Calculated properties

- alpha-ThSi2-type LaGe$_2$, (105) slab: r²SCAN r²SCAN adsorption energy of H 0.044 eV, CO adsorption energy (r2SCAN) -0.62 eV, difference in adsorption energy (H minus CO) at the r2SCAN level 0.66 eV